- MgCd$_{2}$ZnTe$_{4}$ (magnesium cadmium zinc telluride) [R3m]: DFT-HSE06 mass density 5.135 g cm⁻³, average nearest-neighbour interatomic distance 2.764 angstrom, lattice parameter a 4.545 angstrom, c-axis length 44.74 angstrom, average Te-site bond length (4 nearest neighbors) 2.789 angstrom
- Ta-Nb compound TaNb$_{3}$ [P4/nmm]: DFT-r2SCAN mass density 10.59 g cm⁻³, average nearest-neighbour interatomic distance 2.854 angstrom, lattice parameter a 3.302 angstrom, c-axis length 13.22 angstrom, Nb-site bond distance averaged over the first neighbor shell 2.948 angstrom
- HgAlAsSe [R3m]: DFT-r2SCAN mass density 6.167 g cm⁻³, average nearest-neighbour interatomic distance 2.458 angstrom, lattice parameter a 4.131 angstrom, c-axis length 20.85 angstrom, average Hg-site bond length (4 nearest neighbors) 2.671 angstrom
- Ru-Cu-Al compound RuCuAl$_{2}$ [Fm$\bar{3}$m]: DFT-r2SCAN mass density 6.946 g cm⁻³, average nearest-neighbour interatomic distance 2.570 angstrom, lattice parameter a 5.935 angstrom, average Ru-site bond length (8 nearest neighbors) 2.570 angstrom
- Ca-Pt-Au-Al compound Ca$_{2}$Pt$_{5}$AuAl$_{4}$ [Cmmm]: DFT-r2SCAN mass density 10.52 g cm⁻³, average nearest-neighbour interatomic distance 2.646 angstrom, lattice parameter a 5.593 angstrom, lattice constant b 9.764 angstrom, c-axis length 7.863 angstrom, mean interatomic distance between platinum and its 8 nearest neighbouring atoms 2.672 angstrom
- Ni$_{3}$WB$_{4}$ (nickel tungsten boride) [Cm]: DFT-r2SCAN mass density 9.586 g cm⁻³, average nearest-neighbour interatomic distance 1.977 angstrom, lattice parameter a 6.115 angstrom, lattice constant b 5.948 angstrom, c-axis length 4.144 angstrom, ∠(a, c) of the conventional cell 112.1 degrees
- CdHg2Zn2O5 [R3m]: DFT-r2SCAN mass density 8.202 g cm⁻³, average nearest-neighbour interatomic distance 2.043 angstrom, lattice parameter a 3.379 angstrom, c-axis length 44.51 angstrom, average O-site bond length (4 nearest neighbors) 2.136 angstrom
- W-Rh-Al compound W$_{3}$RhAl$_{4}$ [Cmmm]: DFT-r2SCAN mass density 10.72 g cm⁻³, average nearest-neighbour interatomic distance 2.609 angstrom, lattice parameter a 6.760 angstrom, lattice constant b 8.263 angstrom, c-axis length 4.228 angstrom, average W-site bond length (8 nearest neighbors) 2.708 angstrom
- Sr2AgO4 [I4/mmm]: DFT-r2SCAN mass density 5.689 g cm⁻³, average nearest-neighbour interatomic distance 2.136 angstrom, lattice parameter a 4.047 angstrom, c-axis length 12.37 angstrom, average Ag-site bond length (6 nearest neighbors) 2.025 angstrom
- Sc$_{2}$PSe [P4/mmm]: DFT-r2SCAN mass density 4.262 g cm⁻³, average nearest-neighbour interatomic distance 2.687 angstrom, lattice parameter a 3.807 angstrom, c-axis length 5.373 angstrom, average P-site bond length (6 nearest neighbors) 2.690 angstrom
- SbGaS$_{3}$ [R3c]: DFT-r2SCAN mass density 4.228 g cm⁻³, average nearest-neighbour interatomic distance 2.393 angstrom, lattice parameter a 6.709 angstrom, c-axis length 17.39 angstrom, mean interatomic distance between gallium and its 6 nearest neighbouring atoms 2.527 angstrom
- ScW$_{2}$Si$_{2}$ (scandium tungsten silicide) [P4/mbm]: DFT-r2SCAN mass density 10.19 g cm⁻³, average nearest-neighbour interatomic distance 2.575 angstrom, lattice parameter a 6.824 angstrom, c-axis length 3.280 angstrom, average W-site bond length (6 nearest neighbors) 2.586 angstrom
- Ag-In compound Ag$_{6}$In [C2/m]: DFT-r2SCAN mass density 10.10 g cm⁻³, average nearest-neighbour interatomic distance 2.895 angstrom, lattice parameter a 9.221 angstrom, lattice constant b 4.173 angstrom, c-axis length 6.584 angstrom, ∠(a, c) of the conventional cell 98.49 degrees
- Cs$_{2}$CoCl$_{5}$F [I4mm]: DFT-r2SCAN mass density 3.344 g cm⁻³, average nearest-neighbour interatomic distance 2.438 angstrom, lattice parameter a 7.129 angstrom, c-axis length 10.18 angstrom, average F nearest-neighbor distance 1.789 angstrom, average Cl nearest-neighbor distance 2.241 angstrom
- CsBeAs [P4/nmm]: DFT-r2SCAN mass density 4.614 g cm⁻³, average nearest-neighbour interatomic distance 2.734 angstrom, lattice parameter a 4.071 angstrom, c-axis length 9.418 angstrom, minimum distance from Be to any other atom 2.388 angstrom
- TiSi (titanium silicide) [P4/mmm]: DFT-r2SCAN mass density 4.155 g cm⁻³, average nearest-neighbour interatomic distance 2.722 angstrom, lattice parameter a 2.763 angstrom, c-axis length 11.93 angstrom, average Si-site bond length (12 nearest neighbors) 2.730 angstrom [observed: TiSi (yeite, FeB type, Pnma): density 4.24 g/cm³ (single crystal, calculated from EBSD cell and empirical formula)]
- K$_{2}$PdClBr$_{3}$ [Amm2]: DFT-HSE06 mass density 3.209 g cm⁻³, average nearest-neighbour interatomic distance 2.652 angstrom, lattice parameter a 4.325 angstrom, lattice constant b 10.25 angstrom, c-axis length 10.73 angstrom, mean interatomic distance between potassium and its 8 nearest neighbouring atoms 3.409 angstrom
- YInO$_{3}$ (yttrium indium oxide) [Pna2$_{1}$]: DFT-r2SCAN mass density 6.428 g cm⁻³, average nearest-neighbour interatomic distance 2.165 angstrom, lattice parameter a 5.803 angstrom, lattice constant b 5.561 angstrom, c-axis length 8.061 angstrom, average Y-site bond length (6 nearest neighbors) 2.334 angstrom
- Zn$_{4}$S$_{2}$SeTe [Amm2]: DFT-HSE06 mass density 4.827 g cm⁻³, average nearest-neighbour interatomic distance 2.416 angstrom, lattice parameter a 4.020 angstrom, lattice constant b 8.036 angstrom, c-axis length 11.34 angstrom, average Zn-site bond length (4 nearest neighbors) 2.462 angstrom
- Ta$_{2}$HfSnSe$_{8}$ (tantalum hafnium tin selenide) [C2/m]: r2SCAN+D3(BJ) mass density 7.237 g cm⁻³, average nearest-neighbour interatomic distance 2.604 angstrom, lattice parameter a 12.20 angstrom, lattice constant b 7.400 angstrom, c-axis length 8.877 angstrom, ∠(a, c) of the conventional cell 132.3 degrees
- SnMg$_{3}$SeTe$_{3}$ [Pmm2]: DFT-r2SCAN mass density 3.912 g cm⁻³, average nearest-neighbour interatomic distance 2.728 angstrom, lattice parameter a 4.668 angstrom, lattice constant b 9.026 angstrom, c-axis length 6.583 angstrom, average Sn-site bond length (4 nearest neighbors) 2.991 angstrom
- AgLiZnTe$_{2}$ (silver lithium zinc telluride) [P3m1]: DFT-r2SCAN mass density 5.816 g cm⁻³, average nearest-neighbour interatomic distance 2.741 angstrom, lattice parameter a 4.482 angstrom, c-axis length 7.148 angstrom, average Ag-site bond length (9 nearest neighbors) 3.197 angstrom
- Mg$_{4}$As$_{2}$O [I4/mmm]: DFT-HSE06 mass density 3.792 g cm⁻³, average nearest-neighbour interatomic distance 2.292 angstrom, lattice parameter a 4.092 angstrom, c-axis length 13.76 angstrom, average As-site bond length (9 nearest neighbors) 2.840 angstrom
- Zn$_{2}$SnSiAs$_{2}$P$_{2}$ [P1]: DFT-HSE06 mass density 4.583 g cm⁻³, average nearest-neighbour interatomic distance 2.354 angstrom, lattice parameter a 5.643 angstrom, lattice constant b 5.645 angstrom, c-axis length 6.831 angstrom, mean interatomic distance between arsenic and its 4 nearest neighbouring atoms 2.480 angstrom
- BaRaPd2O6 [P3m1]: DFT-r2SCAN mass density 7.213 g cm⁻³, average nearest-neighbour interatomic distance 2.175 angstrom, lattice parameter a 5.793 angstrom, c-axis length 5.324 angstrom, average Ba-site bond length (3 nearest neighbors) 2.803 angstrom
- MoN2 [P6422]: DFT-r2SCAN mass density 3.344 g cm⁻³, average nearest-neighbour interatomic distance 1.836 angstrom, lattice parameter a 5.788 angstrom, c-axis length 6.365 angstrom, mean interatomic distance between molybdenum and its 4 nearest neighbouring atoms 1.836 angstrom
- CaZnCN [P4/nmm]: DFT-r2SCAN mass density 4.432 g cm⁻³, average nearest-neighbour interatomic distance 1.823 angstrom, lattice parameter a 3.576 angstrom, c-axis length 7.705 angstrom, average Zn-site bond length (4 nearest neighbors) 2.247 angstrom
- Ti-Pt-Al compound Ti$_{6}$PtAl [Pm$\bar{3}$]: DFT-r2SCAN mass density 6.519 g cm⁻³, average nearest-neighbour interatomic distance 2.563 angstrom, lattice parameter a 5.062 angstrom, average Ti-site bond length (14 nearest neighbors) 2.942 angstrom
- Li3Te2 [P-3m1]: DFT-r2SCAN mass density 3.867 g cm⁻³, average nearest-neighbour interatomic distance 2.802 angstrom, lattice parameter a 4.671 angstrom, c-axis length 6.273 angstrom, Li-site bond distance averaged over the first neighbor shell 3.024 angstrom
- Au2MnGeS4 [I-4]: DFT-r2SCAN mass density 6.240 g cm⁻³, average nearest-neighbour interatomic distance 2.332 angstrom, lattice parameter a 5.620 angstrom, c-axis length 10.95 angstrom, average Au-site bond length (4 nearest neighbors) 2.507 angstrom
- ZrTiW4Mo6 [C2/m]: DFT-r2SCAN mass density 12.45 g cm⁻³, average nearest-neighbour interatomic distance 2.721 angstrom, lattice parameter a 9.033 angstrom, lattice constant b 6.346 angstrom, c-axis length 7.119 angstrom, ∠(a, c) of the conventional cell 108.5 degrees
- CaC2 [P42/mnm]: r2SCAN+rVV10 mass density 2.084 g cm⁻³, average nearest-neighbour interatomic distance 1.658 angstrom, lattice parameter a 4.387 angstrom, c-axis length 5.307 angstrom, average Ca-site bond length (2 nearest neighbors) 2.478 angstrom [observed: CaC2 (C11 tetragonal, I4/mmm): density 2.22 g/cm³]